| Compound | Symmetry | Functional | Remark | Result |
|---|---|---|---|---|
| hexagonal GaMo4C2As | P-6m2, hexagonal | DFT-HSE06 | doubtful: it includes the strain energy of another functional's geometry | energy of formation -0.10 eV/atom |
| tetragonal NiRuHf2 | P4/mmm, tetragonal | DFT-r2SCAN | - | resistivity times mean free path, ρλ (in the basal plane) 11.80 10⁻¹⁶ Ω m²; resistivity times mean free path, ρλ (along c) 7.719 10⁻¹⁶ Ω m² |